Calculated properties

| Formula | Space group | Case | Method | Remark | Result |
|---|---|---|---|---|---|
| Sr2PdCuAs2 | P-6m2 | - | SCAN | - | electronic DOS in a window of about ±0.2 eV centered on the Fermi energy 0.218 states/eV per atom |
| Mg₃Au₂Cu | Cmmm | - | r²SCAN+rVV10 | - | electronic DOS in a window of about ±0.2 eV centered on the Fermi energy 0.270 states/eV per atom |
| Ba₂TiMnSe₆ | P-3m1 | +2.25% (0001) biaxial strain, out-of-plane dimension fixed | r2SCAN | not the ground state | electronic DOS in a window of about ±0.2 eV centered on the Fermi energy 0.183 states/eV per atom; spin polarization around the Fermi energy 41.11 %; maximum spin magnetic moment on a single atom 3.311 μ_B; energy relative to the unstrained structure 7.663 meV atom⁻¹; average in-plane stress (tensile positive) 1.988 GPa |
| Ba₂IrZnN | P4/mmm | uniaxially strained by -2% along [110] | HISS | - | electronic DOS in a window of about ±0.2 eV centered on the Fermi energy 0.415 states/eV per atom; energy relative to the unstrained structure 0.975 meV atom⁻¹; longitudinal stress in uniaxial tension (+) or compression (−) -0.758 GPa |
| La₂Rh₄NiPdB₂ | I4/mmm | ε = +3% along [001], all other strain components zero | r2SCAN | - | electronic DOS in a window of about ±0.2 eV centered on the Fermi energy 0.211 states/eV per atom; energy relative to the unstrained structure 10.76 meV atom⁻¹; longitudinal stress in uniaxial tension (+) or compression (−) 7.200 GPa |
| SrMgAl₄ | P6/mmm | - | mBEEF | - | electronic DOS in a window of about ±0.2 eV centered on the Fermi energy 0.399 states/eV per atom |
| W₄NiGaC₂ | P-6m2 | with the lattice vectors of V₄NiGaC₂ | r²SCAN+rVV10 | - | electronic DOS in a window of about ±0.2 eV centered on the Fermi energy 0.703 states/eV per atom |
| Sc₃Pt₂Au | P4/mmm | - | LDA | - | electronic DOS in a window of about ±0.2 eV centered on the Fermi energy 0.673 states/eV per atom |
| LaPt₂Zn₃ | P6/mmm | with the lattice vectors of SrPt₂Zn₃ | HSE06 | - | electronic DOS in a window of about ±0.2 eV centered on the Fermi energy 0.389 states/eV per atom |
| Hf₂ZrRh | P4/mmm | - | HSE06 | - | electronic DOS in a window of about ±0.2 eV centered on the Fermi energy 0.692 states/eV per atom; avg. Fermi velocity vF 4.231 10⁵ m/s; arithmetic mean of the Voigt and Reuss shear moduli 58.01 GPa; Hill Young's modulus EH 151.6 GPa; elastic constant C11 205.3 GPa; elastic constant C12 115.7 GPa |
| VTa4 | R-3m | - | HSE06 | - | electronic DOS in a window of about ±0.2 eV centered on the Fermi energy 1.141 states/eV per atom |
| Pt₂Fe₇ | P-31m | - | HSEsol | - | electronic DOS in a window of about ±0.2 eV centered on the Fermi energy 0.320 states/eV per atom; spin polarization around the Fermi energy -29.07 %; maximum spin magnetic moment on a single atom 3.228 μ_B |
| rock-salt CrC | - | under biaxial strain of -1.6% in the (110) plane | PBEsol | - | electronic DOS in a window of about ±0.2 eV centered on the Fermi energy 1.042 states/eV per atom; avg. Fermi velocity vF 2.939 10⁵ m/s; spin polarization around the Fermi energy 30.62 %; maximum spin magnetic moment on a single atom 0.519 μ_B; energy relative to the unstrained structure 6.760 meV atom⁻¹; average in-plane stress (tensile positive) -8.272 GPa |
| MgIr₃ | Imm2 | -2.25% (001) biaxial strain, out-of-plane dimension fixed | MS-B86bl | - | electronic DOS in a window of about ±0.2 eV centered on the Fermi energy 0.420 states/eV per atom; avg. Fermi velocity vF 5.908 10⁵ m/s; energy relative to the unstrained structure 32.16 meV atom⁻¹; average in-plane stress (tensile positive) -17.07 GPa |
| rutile VO2 | P42/mnm | +1.5% biaxial strain in the (110) plane | HSEsol | - | electronic DOS in a window of about ±0.2 eV centered on the Fermi energy 0.018 states/eV per atom; maximum spin magnetic moment on a single atom 0.896 μ_B; energy relative to the unstrained structure 9.337 meV atom⁻¹; average in-plane stress (tensile positive) 10.13 GPa |
| AuCu₂Sn | I-4m2 | - | HISS+SOC | - | electronic DOS in a window of about ±0.2 eV centered on the Fermi energy 0.189 states/eV per atom |
| Y₃Ru₂Ni | P4/mmm | under biaxial strain of +2% in the (110) plane | LAK | - | electronic DOS in a window of about ±0.2 eV centered on the Fermi energy 0.435 states/eV per atom |
| CuInSn | P4₂/mmc | - | LDA | - | electronic DOS in a window of about ±0.2 eV centered on the Fermi energy 0.338 states/eV per atom |
| NiPd₃In₂ | P-3m1 | - | AM05 | - | electronic DOS in a window of about ±0.2 eV centered on the Fermi energy 0.433 states/eV per atom |
| PtPdSi₄ | P4/mmm | at p = 10 GPa | OFR2 | - | electronic DOS in a window of about ±0.2 eV centered on the Fermi energy 0.217 states/eV per atom |
| BaSbSi | P-6m2 | - | r2SCAN | - | electronic DOS in a window of about ±0.2 eV centered on the Fermi energy 0.469 states/eV per atom; avg. Fermi velocity vF 6.851 10⁵ m/s; ħω_p (directional average) 4.742 eV; unscreened plasma energy in the basal plane 5.361 eV; intraband plasma frequency ωp (E ∥ c) 3.159 eV; ρ0λ averaged over transport directions 18.19 10⁻¹⁶ Ω m² |
| hexagonal close-packed Ti | - | ε = +1% along [11-20], all other strain components zero | r²SCAN+rVV10 | - | electronic DOS in a window of about ±0.2 eV centered on the Fermi energy 0.933 states/eV per atom; avg. Fermi velocity vF 3.122 10⁵ m/s; energy relative to the unstrained structure 0.459 meV atom⁻¹; longitudinal stress in uniaxial tension (+) or compression (−) 1.844 GPa |
| Nb₂Cr₃Mo | R-3m | under biaxial strain of +1% in the (0001) plane | rev-vdW-DF2 | - | electronic DOS in a window of about ±0.2 eV centered on the Fermi energy 1.290 states/eV per atom |
| Mn₂CoZn | P4mm | at p = 5 GPa | r2SCAN | - | electronic DOS in a window of about ±0.2 eV centered on the Fermi energy 0.901 states/eV per atom; avg. Fermi velocity vF 2.210 10⁵ m/s; spin polarization around the Fermi energy -48.46 %; maximum spin magnetic moment on a single atom 3.684 μ_B |